Calculated properties

Task: estimate the r2SCAN result for a Zn atom (bonded to 5 O; to 4 O without the defect; 3.44 Å from the defect) at interstitial H (charge -1; as H on metal; nearest metals Ga at 1.6 Å, In at 1.9 Å, Zn at 2.7 Å, Zn at 3.0 Å and Ga at 3.2 Å) in amorphous mixed oxide of indium, gallium and zinc in the atomic proportions 2:1:3 (remark: not checked against measurements; a learned potential made the glass; usually not the lowest form at this charge; without the cell's charged background, about 0.2 eV higher per unit of positive charge; with the core hole its sign may differ).
Answer: Zn 1s BE shift (initial state only) vs. mean Zn BE of the defect-free film -0.55 eV and initial-state ΔBE(Zn 1s) vs. the same atom without the defect -0.39 eV

Q: What does r2SCAN give for a Zn atom (bonded to 4 O; 3.67 Å from the defect) at an O vacancy holding one H (charge -1; as H on metal; the missing O was bonded to 3 Ga; nearest metals Ga at 1.5 Å, Ga at 1.9 Å, Ga at 2.0 Å, Zn at 2.5 Å and Zn at 3.4 Å) in a-Ga-Zn-O (cation ratio Ga:Zn = 1:2) (remark: not checked against measurements; a learned potential made the glass; it may ionize in a larger cell; metals trap two of the electrons, and in HSE06 such forms are almost never as stable as charge +1; without the cell's charged background, about 0.2 eV higher per unit of positive charge; with the core hole its sign may differ)?
A: The Zn 1s BE shift (initial state only) vs. mean Zn BE of the defect-free film is -0.26 eV and the initial-state ΔBE(Zn 1s) vs. the same atom without the defect is 0.08 eV.

Task: estimate the r2SCAN result for a Zn atom (bonded to 4 O; 3.73 Å from the defect) at an O vacancy (charge 0; the missing O was bonded to 1 In and 2 Ga; nearest metals Ga at 1.5 Å, Ga at 1.8 Å, In at 2.9 Å, In at 2.9 Å and Zn at 3.2 Å) in amorphous mixed oxide of indium, gallium and zinc in the atomic proportions 1:2:1 (remark: not checked against measurements; a learned potential made the glass; with the core hole its sign may differ).
Answer: Zn 1s BE shift (initial state only) vs. mean Zn BE of the defect-free film -0.07 eV and initial-state ΔBE(Zn 1s) vs. the same atom without the defect -0.10 eV

Task: estimate the r2SCAN result for a Zn atom (bonded to 4 O; 3.94 Å from the defect) at an O vacancy (charge +2; the missing O was bonded to 1 Ga and 2 Zn; nearest metals Zn at 2.1 Å, Zn at 2.3 Å, Ga at 2.9 Å, Zn at 3.1 Å and Zn at 3.2 Å) in amorphous In-Ga-Zn oxide (In:Ga:Zn = 1:1:4) (remark: not checked against measurements; a learned potential made the glass; without the cell's charged background, about 0.2 eV higher per unit of positive charge; with the core hole its sign may differ).
Answer: Zn 1s BE shift (initial state only) vs. mean Zn BE of the defect-free film 0.11 eV and initial-state ΔBE(Zn 1s) vs. the same atom without the defect 0.10 eV